Simulation summary

## Cu at the Σ = 5 (310)[001] symmetric tilt grain boundary in bcc W, 1.26 solute atoms/nm²
DFT (r2SCAN) results
remark: this method missed its lab check
most negative segregation energy among the sites, from the most stable site in bulk W (negative = attractive): -0.75 eV